Computed values

Within DFT (r2SCAN), an O atom (bonded to 1 In and 2 Ga; 3.68 Å from the defect) at interstitial H (charge -1; as H on metal; nearest metals Ga at 1.6 Å, Ga at 1.8 Å, Ga at 2.6 Å, Zn at 2.7 Å and Zn at 3.4 Å) in amorphous InGaZnO4 of low density (5.24 g/cm³) (remark: not checked against measurements; a learned potential made the glass; usually not the lowest form at this charge; without the cell's charged background, about 0.2 eV higher per unit of positive charge; with the core hole its sign may differ) is found to have an initial-state contribution to the O 1s binding energy shift from the average over O atoms in the defect-free film of -0.13 eV and an initial-state O 1s core-level binding energy shift relative to the same atom in the defect-free structure of -0.21 eV.